First-principles data

LDA run on C54 TiSi2, neutral vacancy on the Ti sublattice (V_{Ti}), Si-rich limit, 36-atom supercell (remark: doubtful: it includes the strain energy of another functional's geometry) finished: E_f = 2.22 eV
PET-MAD-S 1.6 (machine-learned potential) run on SnSi4Ge5 (space group Cm), neutral Sn on the Ge site (Sn_{Ge}) (site 4 of 5), supercell size: 30 atoms, reference: pure elements finished: E_f = 0.48 eV